Calculated properties

compound	case	theory	remark	thermodynamic energy threshold E_thr at 0 K [eV]
gas-phase dissociative ionization e⁻ + ScH(NMe2)2 → ScH(NMe2)⁺ + NMe2 + 2 e⁻	-	PBE0-D3(BJ)//ωB97X-D3(BJ)	not checked against measurements	9.54
the gas-phase ion-pair formation e⁻ + ZrCl(NMe2) → ZrCl⁻ + NMe2⁺ (rearranged) + e⁻	-	B2GP-PLYP-D3(BJ)//ωB97X-D3(BJ)	not checked against measurements; a ground state's spin is unsure; spin-contaminated	8.84
gas-phase ion-pair formation e⁻ + TiF3(NMe2) → TiF3⁻ + NMe2⁺ (rearranged) + e⁻	-	CCSD(T)//ωB97X-D3(BJ)	not checked against measurements; some of this molecule's thresholds have a large triples correction; spin-contaminated	8.14
gas-phase dissociative ionization e⁻ + Ni(OH)(iPr-amd) → Ni(OH)⁺ + iPr-amd + 2 e⁻	iPr-amd: N,N'-diisopropylacetamidinato	B2GP-PLYP-D3(BJ)//ωB97X-D3(BJ)	not checked against measurements	12.37
electron-impact ionization of gaseous WOCl4(py) with loss of a neutral Cl atom, giving the WOCl3(py)⁺ cation and 2 outgoing electrons	py: pyridine	r²SCAN-D4//ωB97X-D3(BJ)	not checked against measurements	9.81
gas-phase dissociative electron attachment e⁻ + triaz → (CH3)2CHNN + NiPr⁻	parent molecule: the neutral radical of the 1,3-diisopropyltriazenido ligand	CCSD(T)//ωB97X-D3(BJ)	not checked against measurements	1.39
the gas-phase dissociative ionization e⁻ + CoCp(C4H6) → CoCp + 1,3-C4H6⁺ + 2 e⁻	ligand: butadiene	PBE0-D3(BJ)//ωB97X-D3(BJ)	not checked against measurements	11.00
gas-phase dissociative electron attachment e⁻ + SiCl(NMe2)2 → SiCl(NMe2) + NMe2⁻	-	CCSD(T)//ωB97X-D3(BJ)	not checked against measurements	1.43
gas-phase dissociative ionization e⁻ + Si(OH)2(OEt)2 → Si(OH)2(OEt) + OEt⁺ (rearranged) + 2 e⁻	-	CCSD(T)//ωB97X-D3(BJ)	not checked against measurements	11.72
gas-phase dissociative ionization e⁻ + LaCl2(OiPr) → LaCl2 + OiPr⁺ (rearranged) + 2 e⁻	-	CCSD(T)//ωB97X-D3(BJ)	not checked against measurements	10.84
gas-phase ion-pair formation e⁻ + Co(NH2)(iPr-amd) → Co(NH2)⁻ + iPr-amd⁺ (rearranged) + e⁻	iPr-amd: N,N'-diisopropylacetamidinato	PBE0-D3(BJ)//ωB97X-D3(BJ)	not checked against measurements	8.58
gas-phase dissociative ionization e⁻ + SeMe(NEt2) → Se(NEt2)⁺ + CH3 + 2 e⁻	-	B2GP-PLYP-D3(BJ)//ωB97X-D3(BJ)	not checked against measurements	9.51
gas-phase dissociative ionization e⁻ + PtMe2(PMe3) → PtMe(PMe3)⁺ + CH3 + 2 e⁻	-	B2GP-PLYP-D3(BJ)//ωB97X-D3(BJ)	not checked against measurements	8.32
gas-phase dissociative electron attachment e⁻ + La(vinyl)3 → La(vinyl)2⁻ + C2H3	-	ωB97M-V//ωB97X-D3(BJ)	not checked against measurements	2.84
gas-phase dissociative ionization e⁻ + SiEt(NMe2)2 → SiEt(NMe2) + NMe2⁺ (rearranged) + 2 e⁻	-	B2GP-PLYP-D3(BJ)//ωB97X-D3(BJ)	not checked against measurements	8.02
gas-phase dissociative ionization e⁻ + NMe3 → NMe2⁺ (rearranged) + CH3 + 2 e⁻	parent molecule: trimethylamine	ωB97M-V//ωB97X-D3(BJ)	-	9.04
gas-phase ion-pair formation e⁻ + Pt(CO)3(PMe3) → Pt(CO)2(PMe3)⁻ + CO⁺ + e⁻	-	ωB97M-V//ωB97X-D3(BJ)	not checked against measurements	14.49
gas-phase dissociative electron attachment e⁻ + SiCl3(iPr-amd) → SiCl3 + iPr-amd⁻	iPr-amd: N,N'-diisopropylacetamidinato	B2GP-PLYP-D3(BJ)//ωB97X-D3(BJ)	not checked against measurements	2.40
O-atom-loss DEA pathway of gaseous WOCl4(py), e⁻ + WOCl4(py) → WCl4(py)⁻ + O	py: pyridine	ωB97M-V//ωB97X-D3(BJ)	not checked against measurements	3.47
gas-phase dissociative electron attachment e⁻ + ZrH(vinyl)3 → Zr(vinyl)3 + H⁻	-	B2GP-PLYP-D3(BJ)//ωB97X-D3(BJ)	not checked against measurements	2.46
gas-phase dissociative electron attachment e⁻ + WCl5(NMe3) → WCl4(NMe3) + Cl⁻	-	PBE0-D3(BJ)//ωB97X-D3(BJ)	not checked against measurements	-0.99
the gas-phase dissociative ionization e⁻ + Co(CO)(NO)(py) → Co(CO)(py) + NO⁺ + 2 e⁻	py: pyridine	B2GP-PLYP-D3(BJ)//ωB97X-D3(BJ)	not checked against measurements; spin-contaminated; an electronic state is unsure	10.81
reaction MoCl4Br(g) + e⁻ → MoCl4⁻(g) + Br(g)	-	CCSD(T)//ωB97X-D3(BJ)	not checked against measurements; some of this molecule's thresholds have a large triples correction	-1.56
gas-phase dissociative ionization e⁻ + SnMe2(CF3) → SnMe2⁺ + CF3 + 2 e⁻	-	CCSD(T)//ωB97X-D3(BJ)	not checked against measurements	9.48